Hf3Se4Te2 (P3m1) by optB88-vdW → D(E) averaged from about 0.2 eV below to about 0.2 eV above E_F 0.205 states/eV per atom
YHfZn2 (P4/mmm) by LDA → D(E) averaged from about 0.2 eV below to about 0.2 eV above E_F 0.776 states/eV per atom, average electron speed at the Fermi level 2.372 10⁵ m/s
L12 CrPd3 by HSE06 (remark: not the ground state) → D(E) averaged from about 0.2 eV below to about 0.2 eV above E_F 0.913 states/eV per atom, spin polarisation near the Fermi level 69.87 %, largest on-site spin moment 3.812 μB
V4CrFe (P4/mmm) by BEEF-vdW → D(E) averaged from about 0.2 eV below to about 0.2 eV above E_F 0.722 states/eV per atom
B2 rhodium aluminide by HSE12 → D(E) averaged from about 0.2 eV below to about 0.2 eV above E_F 0.150 states/eV per atom, average electron speed at the Fermi level 7.614 10⁵ m/s
TaAu (P4/nmm) by BEEF-vdW (remark: doubtful) → D(E) averaged from about 0.2 eV below to about 0.2 eV above E_F 0.800 states/eV per atom
ordered Ba0.5Sr0.5PtAs (P-3m1) by HSE06 → D(E) averaged from about 0.2 eV below to about 0.2 eV above E_F 0.611 states/eV per atom
Sn3CSi2 (Imm2) by HISS → D(E) averaged from about 0.2 eV below to about 0.2 eV above E_F 0.208 states/eV per atom
NiCu4 (I4/m) by r2SCAN+rVV10 → D(E) averaged from about 0.2 eV below to about 0.2 eV above E_F 0.404 states/eV per atom
TaRuPtCu (Pmmm) by LDA (VWN) → D(E) averaged from about 0.2 eV below to about 0.2 eV above E_F 0.187 states/eV per atom, average electron speed at the Fermi level 5.032 10⁵ m/s
HfNb2Se5Te (Cm) by LDA → D(E) averaged from about 0.2 eV below to about 0.2 eV above E_F 0.585 states/eV per atom
YZrIr2Al (I-4m2), +2.4% uniaxial deformation along [001] by vdW-DF-cx → D(E) averaged from about 0.2 eV below to about 0.2 eV above E_F 0.699 states/eV per atom, uniaxial stress σ (positive in tension) 3.357 GPa